Computed values

Formula & Space group & System & Theory & Remark & Result \\
\hline
Ca$_{2}$NbBiO$_{6}$ & R3, rhombohedral & - & MS2 & - & hole mass (harmonic mean over directions) 1.226 m_e \\
C$_{5}$H$_{4}$N$_{2}$O$_{3}$S$_{2}$ & P$\bar{1}$, triclinic & - & HSE06+D3(BJ) & doubtful & hole mass (harmonic mean over directions) 1.964 m_e \\
C$_{46}$H$_{54}$Si$_{2}$ & P$\bar{1}$, triclinic & - & vdW-DF-cx & doubtful & hole mass (harmonic mean over directions) 2.421 m_e \\
C$_{6}$HBr$_{2}$N$_{3}$O$_{6}$ & C2, monoclinic & at 1.5 GPa & r²SCAN & doubtful & hole mass (harmonic mean over directions) 3.099 m_e \\
C6H4S4 & P-1 & at 3 GPa & PBEsol+D3 & - & hole mass (harmonic mean over directions) 1.919 m_e \\
Mo$_{3}$S$_{3}$Se$_{2}$Te & P3m1, trigonal & - & GFN1-xTB (tight binding) & doubtful: it relaxed to a cell whose proportions differ from the given one's by over 8% & hole mass (harmonic mean over directions) 0.894 m_e; shear modulus (Hill average) 32.62 GPa; Young's modulus (Hill average) 81.54 GPa; elastic constant C11 143.0 GPa; elastic constant C12 21.80 GPa \\
magnesium metagermanate (MgGeO$_{3}$) & Pbca, orthorhombic & under biaxial strain of -2.25% in the (001) plane & LDA & - & hole mass (harmonic mean over directions) 6.261 m_e \\
C18H12N2Se2 & C2 & - & rVV10 & - & hole mass (harmonic mean over directions) 2.454 m_e \\
BaSrAl$_{4}$O$_{4}$Se$_{4}$ & C222, orthorhombic & - & r²SCAN & doubtful & hole mass (harmonic mean over directions) 0.974 m_e \\
Al$_{6}$N$_{5}$As & R3, rhombohedral & under biaxial strain of +1% in the (0001) plane, other dimensions fixed & rSCAN & - & hole mass (harmonic mean over directions) 0.829 m_e \\
RbKCdO$_{2}$ & I4mm, tetragonal & - & LDA & - & hole mass (harmonic mean over directions) 2.081 m_e \\
BaMg$_{2}$P$_{2}$ & I4/mmm, tetragonal & - & LDA & - & hole mass (harmonic mean over directions) 0.493 m_e \\
Sr$_{8}$Sn$_{3}$GeP$_{8}$ & P1, triclinic & cell parameters taken from Ba$_{8}$Sn$_{3}$GeP$_{8}$ & GGA-PBEsol & - & hole mass (harmonic mean over directions) 1.213 m_e \\
Pb$_{3}$Ge$_{5}$Se$_{2}$Te$_{6}$ & Cm, monoclinic & uniaxial strain ∥ [100]: +1% & r²SCAN & doubtful & hole mass (harmonic mean over directions) 0.299 m_e \\
ZnSnSSe & P6$_{3}$mc, hexagonal & under biaxial strain of -1% in the (0001) plane & rev-vdW-DF2 & - & hole mass (harmonic mean over directions) 0.576 m_e; energy relative to the unstrained cell 1.424 meV/atom; mean in-plane stress, positive in tension -0.831 GPa \\
Hf$_{4}$N$_{2}$O$_{5}$ & I4cm, tetragonal & - & AM05 & - & hole mass (harmonic mean over directions) 1.670 m_e \\